DFT results

compound, space group, case, measured, theory, remark, result
Ge8S3Se3Te2, "Cm, #8", "atomically thin sheet, 2 monolayers", -, HSE06, doubtful, electron affinity (EA) 3.34 eV
Bi4As2S3, "P-3m1, #164", "substitutional Se on the S site (3-fold site), 1 out of 12", -, LDA, doubtful: it includes the strain energy of another functional's geometry, substitutional energy 0.11 eV
Ti3In2Se6, C2/m, "Pb substituting for Ti (site 2 of 2), 1 in 9", -, r2SCAN, -, N(E) within ~0.4 eV of EF 0.568 states/eV per atom
Sn4TiS9Se, "Cm, #8", -, -, vdW-DF-cx, -, computed band gap 0.16 eV
CoPS, Pmn21, "(010) surface, 8.7 Å film", -, PBEsol, -, surface energy per unit area 1.75 J m⁻²
Ti2CuH2 (titanium copper hydride), "I4/mmm, #139", "(100) surface plane, 6.2 Å thick film", -, HSEsol, -, computed band gap 0.00 eV
Co5NiB2, C2, -, -, HISS, -, N(E) within ~0.4 eV of EF 0.183 states/eV per atom; spin polarization near EF -0.92 %; max. atomic spin moment ms 2.102 μB
Ba2PbNb2O8 (barium lead niobium oxide), "R-3m, #166", -, -, HSE06, -, V/N 17.1 Å³ per atom
Y4ZnC2Bi (11-20) surface, "P-6m2, #187", 9.1 Å thick film, -, optPBE-vdW, -, N(E) within ~0.2 eV of EF 0.366 states/eV per atom
H2PbAlO2F3, P-1, "neutral F vacancy (next to 1 Al), 36-atom cell, from the pure elements", -, r2SCAN, -, energy of formation 6.20 eV
Hf2TiC2 (hafnium titanium carbide), "C2/m, #12", "(010) surface plane, 9.2 Å thick film", -, r2SCAN, -, mean nearest-neighbor separation 2.156 Å; distance between the top and bottom atomic planes of the slab 7.021 Å; shortest nearest-neighbor distance 2.077 Å
Zr4CN3, P-1, "P substituting for C, 1 in 4", -, r2SCAN, -, N(E) within ~0.4 eV of EF 0.299 states/eV per atom
CsCuF3 (cesium copper fluoride), "P4/mbm, #127", "(100) surface plane, 12.9 Å thick film", -, r2SCAN, -, valence band maximum below the vacuum level 6.41 eV
AgSnMnTe3 (silver tin manganese telluride), -, "thin (001)-oriented layer, ~9 Å thick, indexed on the ordered crystal's axes, outermost Te replaced by Se", -, MS-B86bl, -, work function φ 4.81 eV
HfZrGa6, P4/mmm, -, -, TM, -, N(E) within ~0.4 eV of EF 0.399 states/eV per atom
Y2HfC3 (yttrium hafnium carbide), "C2/m, #12", -, -, PBEsol, -, N(E) within ~0.4 eV of EF 0.611 states/eV per atom
Sn2NbS4Se2, "C2/m, #12", "atomically thin sheet, 2 monolayers", -, optB88-vdW, -, N(E) within ~0.2 eV of EF 0.230 states/eV per atom
intermetallic Ti2FeIr, "P4/mmm, #123", "substitutional Ru on the Fe site, 1 out of 8", -, PBEsol, -, N(E) within ~0.4 eV of EF 0.780 states/eV per atom; spin polarization near EF 30.05 %; net μ_spin per cell 4.583 μB; max. atomic spin moment ms 0.986 μB
MnMoP2 (manganese molybdenum phosphide), "P6_3/mmc, #194", "neutral missing P atom, supercell size: 32 atoms", -, HSE12s, -, N(E) within ~0.4 eV of EF 0.401 states/eV per atom; spin polarization near EF -52.55 %; net μ_spin per cell 25.46 μB; max. atomic spin moment ms 3.537 μB
Li2CO3, "P6_3/mmc, #194", -, Li2CO3 (C2/c): formation enthalpy = -1215.9 kJ/mol (298 K), RPA@r2SCAN, -, E_f -1.88 eV per atom
intermetallic W6Ag (10-10) surface, "R-3, #148", 6.9 Å thick film, -, optB88-vdW, -, N(E) within ~0.2 eV of EF 0.838 states/eV per atom
Sr2CoCuP2 (strontium cobalt copper phosphide), "P-6m2, #187", -, -, HSE06, "doubtful: the run may have ended in a false, metastable or unconverged electronic or spin state", N(E) within ~0.4 eV of EF 0.178 states/eV per atom; spin polarization near EF -66.82 %; max. atomic spin moment ms 1.952 μB
CaMgF4, -, "(001) film, about 8 Å thick (on the ordered crystal's own axes)", -, r2SCAN, -, "computed direct gap Eg,dir 6.926 eV"
intermetallic VNi5In, "P4/mmm, #123", "substitutional Mn on the Ni site (10-fold site), 1 out of 20", -, PBEsol, -, substitutional energy 0.83 eV
Sc7Ge2Te2, "Imm2, #44", -, -, HSE06, -, N(E) within ~0.4 eV of EF 0.622 states/eV per atom
HfZr5N5 (hafnium zirconium nitride), "C2/m, #12", -, -, r2SCAN, -, shortest nearest-neighbor distance 2.224 Å
HfSi2 (hafnium silicide), "C2/c, #15", "substitutional Ca on the Hf site, 1 out of 10", -, r2SCAN, -, unit cell dimension a 3.678 Å; lattice parameter b 14.81 Å; unit-cell edge length c 3.643 Å; avg. dopant–NN distance (10 neighbors) 2.847 Å; relative change in volume per atom 2.151 %
intermetallic La2IrPd (110) surface, "Fm-3m, #225", 7.6 Å thick film, -, rev-vdW-DF2, -, work function φ 3.22 eV
intermetallic Mg7Y3Ru, "P6_3/mmc, #194", "substitutional Ta on the Y site, 1 out of 12", -, mBEEF, -, N(E) within ~0.4 eV of EF 0.616 states/eV per atom
intermetallic Co8NiPt2, "Cm, #8", -, -, r2SCAN, -, avg. distance from Ni to its 12 NNs 2.513 Å; avg. distance from Pt to its 12 NNs 2.570 Å
BeCdSe2, Pna21, -, -, HSE06, -, E_f -0.82 eV per atom
InNb4C2O, "P-6m2, #187", -, -, PBEsol, -, N(E) within ~0.4 eV of EF 0.450 states/eV per atom